Simulation summary

Compound; Functional; Remark; Result
ScRe2 on Si(110); r2SCAN with HSE06 band edges; this method failed its lab check; "n-type SBH 0.31 eV; p-type SBH 0.81 eV"
CuPd(110) on In2O3(01−12) (corundum structure); r2SCAN+rVV10 with HSE06 band edges; -; n-type SBH 0.22 eV